Within r²SCAN, an O atom (bonded to 1 In and 2 Zn; 3.42 Å from the defect) at interstitial H (charge +1; as a hydroxyl; nearest metals Zn at 2.4 Å, Zn at 2.5 Å, Zn at 2.5 Å, Zn at 2.7 Å and In at 3.2 Å) in amorphous In-Ga-Zn oxide (In:Ga:Zn = 1:1:4) (remark: not checked against measurements; a learned potential made the glass; without the cell's charged background, about 0.2 eV higher per unit of positive charge; with the core hole its sign may differ) is found to have an initial-state O 1s binding-energy shift (relative to its element's mean in the defect-free film) of -0.04 eV and an initial-state O 1s binding-energy shift (relative to the same atom without the defect) of 0.09 eV.
Within r2SCAN+rVV10, the reaction HF(g) → F(surface) + 1/2 H2(g) on rhodium (100) surface, bare before adsorption, with 0.9 × 10¹⁴ F atoms/cm² adsorbed (periodic surface cell, 1.15 nm² in area) (remark: this method missed its lab check; its electronic state is in doubt) is found to have a mean reaction energy (from zero up to this coverage) of -0.32 eV.
gaseous MoCl4(PMe3) (name: tetrachloro(trimethylphosphine)molybdenum) was studied in G0W0@ωB97X-D3(BJ)//ωB97X-D3(BJ) (remark: not checked against measurements), where its binding energy of occupied level 7 (counted from the highest, with levels of like energy grouped) equals 12.4 eV, its binding energy of occupied level 8 (counted from the highest, with levels of like energy grouped) equals 12.7 eV, its binding energy of occupied level 9 (counted from the highest, with levels of like energy grouped) equals 12.8 eV, its binding energy of occupied level 10 (counted from the highest, with levels of like energy grouped) equals 13.1 eV, its binding energy of occupied level 11 (counted from the highest, with levels of like energy grouped) equals 13.4 eV and its binding energy of occupied level 12 (counted from the highest, with levels of like energy grouped) equals 13.5 eV.
Within HSE06 on r2SCAN+rVV10 geometries, m-phase HfO$_{2}$ (P21/c) containing strontium at 6.25% and tantalum at 12.5% of all cations (relaxed lattice parameters and positions (zero stress), one Hf$_{26}$Ta$_{4}$Sr$_{2}$O$_{64}$ SQS, no configurational averaging) (remark: not checked against measurements) is found to have an energy relative to the polar Pca21 phase of -77.0 meV per formula unit.
$\mathrm{Mg_{Si}}$-$\mathrm{K_{i}}$ in alpha-quartz SiO$_{2}$ (P3$_{2}$21) (lowest formation energy configuration for each q) was studied in HSE (remark: depends on the cell's size; not checked against measurements), where its relaxation volume (charge 0) equals 47.1 Å³.
The band of the O-H stretch of hydrogen-bonded OH bonded to Ti (the higher in wavenumber of 2 such; one mode per cell) on hydroxylated anatase TiO2(001), with 4.7 terminal OH per nm² (1.3 nm² cell) was studied in r2SCAN+rVV10 (remark: such values missed their lab check in r2SCAN+rVV10; the real surface's full reconstruction is left out; rough for a hydrogen-bonded group), where its anharmonic wavenumber (Morse estimate) equals 2745 cm-1.
Within r²SCAN, a Ga atom (bonded to 4 O at 1.79 to 1.95 Å) in non-crystalline In–Ga–Zn oxide with [In]:[Ga]:[Zn] = 1:2:1 (defect-free, melt-quenched sample 6) (remark: such values missed their lab check; a learned potential made the glass) is found to have a quadrupole coupling C_Q of ⁷¹Ga of -23.7 MHz and a field-gradient asymmetry η of 0.53.
the post-reaction complex of the ligand exchange MoO$_{2}$(CH$_{3}$)Cl + Al(CH$_{3}$)$_{3}$ → MoO$_{2}$(CH$_{3}$)$_{2}$ + Al(CH$_{3}$)$_{2}$Cl in the gas phase (2S+1 = 1) was studied in PBE0-D3(BJ)//ωB97X-D3(BJ) (remark: not checked against measurements), where its enthalpy at 298 K relative to the separated reactants equals -155.2 kJ/mol.
$\mathrm{O_{N}}$-$\mathrm{V_{N}}$ in 2H-AlN (charge -2, Cs symmetry, atom: the defect's O, with 3 Al as neighbours) was studied in PBEsol at r2SCAN's lattice, where its single-atom (Einstein) wavenumber (stiffest axis, with all other atoms held) equals 609 cm-1.
The etch step (*N)2(*NH)SiF + HF(g) → (*N)2SiF2···*NH2 (HF adding across the Si-N back bond (to *NH); biaxially strained by +4%) on (0001) surface of β-Si$_{3}$N$_{4}$ terminated by NH$_{2}$ (6.0 nm⁻²) and NH (6.0 nm⁻²) (simulation box with 1.62 nm² in-plane area) was studied in r2SCAN+rVV10 (remark: not checked against measurements), where its adsorption energy before reaction (negative if bound) equals -0.82 eV.
The recoil ejection of Cl from the surface of surface of amorphous InGaZnO$_{4}$, initially bare, with 3.4 HCl per nm² added (Cl knocked outward at 0° to the surface normal, starting 0.01 Å below the highest atom, 1 Cl-In bond to the substrate, 1.16 nm² supercell at 0 K) was studied in r2SCAN molecular dynamics (remark: not checked against measurements; the fragment may still share charge with the slab where its flight was stopped; a learned potential made the glass), where its threshold recoil energy equals 4.70 eV and its ratio of the threshold recoil energy to the frozen-atom removal energy equals 1.16.
The reaction CH3* + H* → CH4(g) (recombinative desorption) at two bonded surface atoms (Ga-CH3 and N-H) on otherwise clean GaN(10-10) slab with a single Mg atom in the nearest like top site that has no bond to the site (slab model with a 1.32 nm² lateral cell) was studied in transition-state theory on r2SCAN+rVV10 (remark: this method missed its lab check on barriers), where its log10 of the rate constant of crossing the barrier in s⁻¹ (700 °C) equals 2.0, its log10 of the rate constant of crossing the barrier in s⁻¹ (900 °C) equals 3.9 and its log10 of the rate constant of crossing the barrier in s⁻¹ (1100 °C) equals 5.3.
Within r²SCAN, intermetallic RuAl (Pm-3m) (tensile loading in the [210] direction, uniaxial stress state) (remark: past the first instability in r2SCAN) is found to have a strain energy (at 22.5% tensile strain) of 358.2 meV/atom.
heavily doped InGaZnO$_{4}$ (R3m) in which 1.4×10²¹ antimony atoms per cm³ replace 11.1% of the gallium atoms (Ga/Zn layer-ordered crystal, periodic neutral dopants on C$_{s}$ sites, pristine r2SCAN cell, no SOC) was studied in LAK on r2SCAN geometries (remark: not checked against measurements; another form is close in energy, and other methods may prefer it; one dopant per cell can't show mixed charge states), where its number of free carriers per dopant in the host's bands equals 0.00.
Within PBEsol + Landauer transport, Ag at the (11-21)[1-100] symmetric tilt grain boundary in hcp Ru (substituting for Ru, 2.39 solute atoms per nm²) (remark: the same calculation in r2SCAN missed its lab check on pure metals' clean boundaries; may not be converged) is found to have a specific resistance added to the clean boundary's of 0.112 fΩ m², a specific resistance of 0.510 fΩ m², a mean electron reflection probability of 44.3 % and a Landauer conductance per area of 0.8691 ×10¹⁵ S/m².
Within r2SCAN+rVV10, a surface O atom (bonded to 2 Al, and to Al of the adsorbate; accepting an H bond from O; 0.1 Å below the adsorbate-free surface's top heavy atom) beside the adsorbed product of the step O-AlMe(OiPr)* + O3 → O-Al(OiPr)(OOOMe)* (earlier: AlMe2(OiPr) monomer binds at O-H and loses Me as CH4) on hydroxylated α-Al$_{2}$O$_{3}$(0001) termination with 15.3 μ-OH/nm² (0.73 nm⁻² coverage) (remark: the product may have lower forms) is found to have a shortest bond length O-Al of 1.79 Å, a longest bond length O-Al of 1.89 Å, a bond length O-Al (to the adsorbate) of 1.77 Å and a hydrogen-bond length from H to its acceptor (accepted from O) of 2.21 Å.
the gas-phase reaction Rh(C5H5)(C4H6) + CH$_{3}$SH → Rh(CH$_{2}$CHCHCH$_{2}$)(CH$_{3}$S) + C5H6 was studied in transition-state theory with Eckart tunneling on PW6B95-D3(BJ)//ωB97X-D3(BJ) (remark: the same calculation in ωB97M-V missed its lab check on rates; part of the path wasn't followed, so the barrier may be higher), where its log10 of the rate constant in cm³ molecule⁻¹ s⁻¹ (100 °C, high-pressure limit) equals -28.3, its log10 of the rate constant in cm³ molecule⁻¹ s⁻¹ (200 °C, high-pressure limit) equals -25.4, its log10 of the rate constant in cm³ molecule⁻¹ s⁻¹ (300 °C, high-pressure limit) equals -23.5 and its log10 of the rate constant in cm³ molecule⁻¹ s⁻¹ (400 °C, high-pressure limit) equals -22.1.
cobalt–CH$_{3}$CH(CH$_{3}$)NCHCNCH(CH$_{3}$)CH$_{3}$ fragment on the Co/Si-terminated CoSi$_{2}$(110) surface was studied in rev-vdW-DF2, where its longest C-N bond length within the adsorbate equals 1.48 Å and its Co-C bond length within the adsorbate equals 2.06 Å.
Within CCSD(T)//ωB97X-D3(BJ), the gas-phase dissociative ionization e⁻ + ZnMe2(NHMe2) → ZnMe(NHMe2)⁺ + CH3 + 2 e⁻ (remark: not checked against measurements) is found to have a thermochemical threshold energy at 0 K of 7.92 eV.
Within RPBE, an isolated In atom adsorbed at the B-type ledge of Pd(111) (triangular microfacet geometry) (remark: the slab's magnetism may be an artefact) is found to have an energy at the step's foot relative to the terrace of -0.537 eV.
The reaction Si-Si + HCl → Si-Cl + H-Si of one molecule with one Si-Si bond in SiOₓ (amorphous, x = 1.75, cell formula Si$_{40}$O$_{70}$) (cleaving one typical 2.38 Å bond, attacked Si center with 3 O and 1 Si ligands, leaving Si with 3 O and 1 Si, angles to the bond at the leaving atom 107°, 108° and 118°) was studied in r2SCAN on r2SCAN+rVV10 geometries (remark: not checked against measurements; the glass is a bond-switching model), where its energy of the molecule beside the bond before it reacts (relative to the free gas and the empty glass) equals 0.19 eV.
Within harmonic transition-state theory on RPBE//rev-vdW-DF2, SiCl$_{4}$* scission to SiCl$_{3}$* + Cl* over Ni-terminated δ-phase Ni$_{2}$Si (100) (lattice axes b < a < c) carrying 2.9 preadsorbed PF$_{3}$ per nm² (slab area 1.05 × 10⁻¹⁴ cm² per cell) (remark: the layer rearranges into a higher form than its reference, and a lower one may exist; the saddle is mainly another motion than the bond's breaking; the reactant is unbound in this method, so this means little) is found to have a log10 of the forward rate constant in s⁻¹ (200 °C) of 3.0, a log10 of the forward rate constant in s⁻¹ (300 °C) of 4.6 and a log10 of the forward rate constant in s⁻¹ (400 °C) of 5.7.
Within r²SCAN, Mg occupying Si sites at the (211) twin boundary of C11b WSi$_{2}$ (solute swapped for a Si atom 2.0 Å from the plane of the boundary, one per 0.85 nm² of boundary area) (remark: not checked against measurements) is found to have a segregation energy from a substitutional site in bulk WSi2 (negative if bound) of 0.21 eV.
The reaction Si-O + CH3OH → Si-OCH3 + H-O of one molecule with one Si-O bond in organosilicate glass (SiCOH) with 25% of the bridging O atoms replaced by CH$_{2}$ (Si$_{32}$C$_{16}$O$_{48}$H$_{32}$ supercell) (attack on Si bonded to 3 O and 1 C, cleaving one 1.64 Å bond to O that bridges 2 Si at 131°, site chosen for low TS energy) was studied in PBE0-D3(BJ) on r2SCAN+rVV10 geometries (remark: the glass is a bond-switching model; the highest of 2 saddles), where its calculated gap of the cell at Γ (at the transition state) equals 7.23 eV.
Vacancy-mediated Y diffusion in intermetallic Mo$_{3}$Al (Pm-3n) (Mo-substitutional, in a pair with V_Mo, rich limits at Δμ$_{i}$ = 0 or zero vacancy formation energy, whichever is reached first, without other compounds) was studied in r²SCAN (remark: this method missed its lab check; diffusion in real samples may be far faster), where its activation energy of diffusion with equilibrium vacancies (Mo-rich) equals 6.31 eV and its activation energy of diffusion with equilibrium vacancies (Al-rich) equals 5.97 eV.
An O atom (bonded to 1 In and 2 Ga at 1.83 to 2.15 Å) (the lower in coupling of 2 such) in amorphous indium-gallium oxide (2:1 In:Ga) (defect-free, melt-quenched sample 7) was studied in HSE06 on r2SCAN geometries (remark: such values missed their lab check; a learned potential made the glass), where its quadrupole coupling C_Q of ¹⁷O equals -3.68 MHz.
Within rev-vdW-DF2, MoBr$_{4}$/N(CH$_{3}$)$_{2}$-covered tetragonal MoSi$_{2}$(112) (Si-terminated, 4.0 N(CH$_{3}$)$_{2}$/nm²) (slab area 1.24 × 10⁻¹⁴ cm² per cell) (remark: an adsorbed state may be short-lived) is found to have a net Bader charge on the adsorbate of -0.27 e, a work function change on adsorption of 0.79 eV and a highest harmonic wavenumber of the adsorbate of 297 cm-1.
Within r2SCAN+rVV10//rev-vdW-DF2, the reaction Hf(CH3)(NH3)Cp2* → Hf(CH3)Cp2* + NH3* on Hf/N-terminated HfN(100) (remark: this method puts whole depositions too far uphill) is found to have a reaction energy (each species adsorbed separately) of -1.39 eV.
Within BEEF-vdW on rev-vdW-DF2 geometries, an ordered monolayer of the alkene C12H7F17 (C-H* + R-CH=CH2 → C-CH2CH2R*, R = 1H,1H,2H,2H-perfluorodecyl) on H-passivated diamond(111) surface, with every outermost C atom capped by one H (molecules packed at 3.65 per nm², 2 to a cell) (remark: this kind of calculation missed its lab check; such changes were mostly too negative) is found to have a change in work function on coating (the step in the vacuum level, with no band bending) of 1.21 eV.
A Cl atom (bonded to 3 Pt of the surface) of the adsorbed product of the step SiCl4 → SiCl3* + Cl* on clean Pt(111) (0.94 nm⁻² coverage) was studied in r2SCAN ΔSCF on r2SCAN+rVV10 geometries (remark: not checked against measurements; the program warned about the relaxation's electronic state; the product may have lower forms), where its core-level Cl 2p3/2 binding-energy shift (relative to Cl bonded to Si in gaseous SiCl4, after adding the adsorbate-free surface's work function) equals -2.51 eV, its initial-state part of the Cl 2p3/2 shift (relative to Cl bonded to Si in gaseous SiCl4, after adding the adsorbate-free surface's work function) equals 1.30 eV and its final-state (screening) part of the Cl 2p3/2 shift (relative to Cl bonded to Si in gaseous SiCl4, after adding the adsorbate-free surface's work function) equals -3.81 eV.
an N vacancy with added 2 H near the interface of pseudomorphic Al0.25Ga0.75N on GaN(0001) (Ga-face GaN(0001)/Al$_{0.25}$Ga$_{0.75}$N, interface no. 1, 1.6 Å on the GaN side) was studied in HISS (remark: one site in one model; its depth differs with its charge; not checked against measurements), where its binding energy (positive if bound) relative to 2 free H atoms (charge +2 before and after) equals 3.68 eV.
CH$_{2}$NH(a) → CH$_{2}$(a) + NH(a) at the Al-terminated Ni$_{2}$Al$_{3}$(10-11) surface was studied in rev-vdW-DF2 (remark: not checked against measurements), where its reaction energy (each species adsorbed separately) equals -0.81 eV.